InGaSe2I2 (P1)
functional: DFT (LDA)
remark: doubtful: it includes the strain energy of another functional's geometry
energy of mixing ΔE_mix (reference states: GaSeI and InSeI, both in space group C2/m): 10.36 meV atom⁻¹

InGa3Se4I4 (P1)
functional: r²SCAN+D3(BJ)-ATM+SOC
remark: doubtful: it includes the strain energy of another functional's geometry
energy of mixing ΔE_mix (reference states: GaSeI and InSeI, both in space group C2/m): 3.365 meV atom⁻¹